| Compound | Symmetry | Functional | Remark | Formation energy referenced to the P4/mmm phases of Pb₂SeTe and Sn₂SeTe [meV/atom] |
|---|---|---|---|---|
| PbSeSnTe | I4̄m2 | DFT-PBE | doubtful: it includes the strain energy of another functional's geometry | 2.517 |